## Lu-substituted polar orthorhombic Hf<sub>0.5</sub>Zr<sub>0.5</sub>O<sub>2</sub> with Lu on 6.25% of cation sites and 1.56% of the O sites vacant to compensate it, uniform switching through the tetragonal structure, (001) film, ε<sub>biax</sub> = -2%, one quasirandom Hf<sub>15</sub>Zr<sub>15</sub>Lu<sub>2</sub>O<sub>63</sub> cell
LDA results
remark: the same calculation in r2SCAN+rVV10 missed its lab check; real films switch at far lower fields
ideal coercive field from the steepest point of the switching energy profile, forward: 9.2 MV/cm
E<sub>c</sub>,int from the path's maximum slope, backward direction: 8.1 MV/cm

## intact Si–O bond near the interface of amorphous SiO<sub>2</sub> on a β-Ga<sub>2</sub>O<sub>3</sub>(-201) substrate, 1.7 Å into the amorphous SiO2 from interface 1, total charge 0, reaction: Si-O + H2 → Si-H + H-O
r2SCAN+rVV10 + transition-state theory with a kT/h prefactor results
remark: one path at one site in one model; the bonds that change differ from those named; an end point may not be fully relaxed; more than one step, with one saddle converged; the reactants have a lower arrangement; not checked against measurements
log10(k<sub>forward</sub> [s⁻¹]), ZPE included, at 125 °C: -2.3
log10(k<sub>forward</sub> [s⁻¹]), ZPE included, at 400 °C: 4.1